Simulation summary

monoclinic Ti2Mo2C3 (#12)
functional: r2SCAN
volume: 11.3 Å³ per atom

Hf3PbO8 (P-43m)
functional: r2SCAN
static dielectric constant: 33.1

tetragonal KAuC2 (#123)
functional: rSCAN
calculated smallest direct gap: 2.223 eV

trigonal Ba2H3Br (#164)
functional: HSE06
calculated band gap: 3.05 eV

rhombohedral Al4PAs2Sb (#160)
functional: r2SCAN
calculated smallest direct gap: 1.176 eV

trigonal Pt9Al2Ga (#164)
functional: r2SCAN
formation energy: -0.63 eV per atom

L12 PtNi3, +1.5% biaxial strain in the (001) plane
functional: PET-OMat-S (machine-learned potential)
energy relative to the unstrained cell: 4.079 meV/atom
mean in-plane stress, positive in tension: 3.479 GPa

tetragonal Li2BaSnO4 (#121)
functional: PBEsol
remark: without LO-TO splitting
highest zone-center phonon frequency: 618 cm⁻¹

tetragonal Mg2ZrCu (#123)
functional: EAM (force field)
bulk modulus: 98 GPa

HgCd4SSe4 (R3m)
functional: optB88-vdW
volume: 29.1 Å³ per atom

LaAgGa2Al (I-4m2)
functional: HSE06
density of states within about 0.2 eV of the Fermi level: 0.202 states/eV per atom

LaScIn2O6 (R-3), +1.6% uniaxial strain along [11-20], other dimensions held
functional: HSE06
calculated band gap: 4.30 eV

tetragonal YScSi (#129)
functional: PBEsol
formation energy: -0.69 eV per atom

hexagonal Hf6PtAl2 (#189), -1% biaxial strain in the (11-20) plane
functional: r2SCAN
calculated band gap: 0.00 eV

orthorhombic IrPt3 (#47)
functional: r²SCAN-L
density of states within about 0.2 eV of the Fermi level: 1.636 states/eV per atom
mean Fermi velocity: 2.922 10⁵ m/s

M'-YTaO4 (P2/c), +4.5% shear strain between [010] and [100]
functional: r2SCAN
remark: without LO-TO splitting
highest zone-center phonon frequency: 818 cm⁻¹
measured: unstrained YTaO4 (M' (modified monoclinic), P2/c): highest zone-centre phonon = 818 cm⁻¹ (powder, Raman-active modes only, Raman spectroscopy)

trigonal VInSbF6 (#143), +1% biaxial strain in the (0001) plane
functional: r²SCAN+rVV10
strain normal to the (0001) plane: -2.195 %

monoclinic MgHgTeSe (#8)
functional: LDA
formation energy: -0.62 eV per atom

Sc2HfRu2 (P-3m1)
functional: PBEsol+SOC
density of states within about 0.2 eV of the Fermi level: 0.654 states/eV per atom

tetragonal Y2CuO2 (#139)
functional: r2SCAN
lowest optical phonon at the zone centre (negative if imaginary): 67.03 cm⁻¹

MgScCuSn (F-43m)
functional: AM05
remark: doubtful
density of states within about 0.2 eV of the Fermi level: 0.378 states/eV per atom
mean Fermi velocity: 4.483 10⁵ m/s

orthorhombic Sc2NiBi (#38)
functional: PET-OMat-S (machine-learned potential)
volume: 21.4 Å³ per atom

cubic NaMgSb (#216)
functional: r²SCAN+D3(BJ)
calculated smallest direct gap: 1.833 eV

rhombohedral Ca2IrB (#160)
functional: HSE06
remark: doubtful
mean Fermi velocity: 4.550 10⁵ m/s